Simulation summary

uncovered (110) surface of GeO2 with the rutile structure, ordered monolayer of the amine C10H6F17N (R-NH2 → RNH2*, R = 1H,1H,2H,2H-perfluorodecyl) by rev-vdW-DF2 (remark: not checked against measurements; sensitive to the slab's thickness; a small difference, which magnifies errors) → ΔE per added molecule (2.24 → 2.80 molecules/nm², ΔE < 0 favorable) -2.4 eV, ΔE per added molecule (2.80 → 3.74 molecules/nm², ΔE < 0 favorable) -1.1 eV